Computed values

## monoclinic HfO2 (P21/c), Nb on Hf's site next to a vacancy of O, charge +2, spin 1/2, on the O site with 3 Hf at a mean 2.08 Å, about C1 symmetry, nucleus: O with 3 Hf at 2.17 to 2.24 Å and 1 Nb at 2.18 Å, 2.18 Å from the atom with the most spin
r²SCAN on HSE06 geometries results
remark: in a test radical the isotropic part was over 25% off the all-electron value
isotropic hyperfine interaction with the oxygen-17 nucleus: -8.32 MHz
¹⁷O anisotropic HFCC A_aniso (A∥ = A_iso + 2A_aniso): -2.29 MHz

## theta-aluminum oxide (C2/m), nitrogen–vacancy complex (N_O–V_Al), charge -1, spin 1/2, on the Al site with 4 O at a mean 1.77 Å and the O site with 3 Al at a mean 1.79 Å, about C1 symmetry, nucleus: O with 1 N at 1.35 Å and 1 Al at 1.95 Å, 1.35 Å from the atom with the most spin
PBEsol on HSE06 geometries results
remark: this charge is never the stable one
isotropic hyperfine interaction with the oxygen-17 nucleus: -18.0 MHz
¹⁷O anisotropic HFCC A_aniso (A∥ = A_iso + 2A_aniso): -53.3 MHz
¹⁷O quadrupolar coupling constant CQ: -11.5 MHz
spin-up minus spin-down electron count in the atom's Voronoi cell: 0.317 electrons

## monoclinic zirconium dioxide (P21/c), magnesium–yttrium complex (Mg_Zr–Y_Zr), charge 0, spin 1/2, about C1 symmetry, nucleus: O with 1 O at 1.32 Å, 1 Zr at 2.28 Å and 1 Y at 2.40 Å, 1.32 Å from the atom with the most spin
HSE results
isotropic hyperfine interaction with the oxygen-17 nucleus: -41.4 MHz
¹⁷O anisotropic HFCC A_aniso (A∥ = A_iso + 2A_aniso): -75.0 MHz
spin-up minus spin-down electron count in the atom's Voronoi cell: 0.416 electrons
site-projected net spin of s character (PAW sphere): 0.008 electrons
net p-electron spin within the atom's projector augmented-wave sphere: 0.350 electrons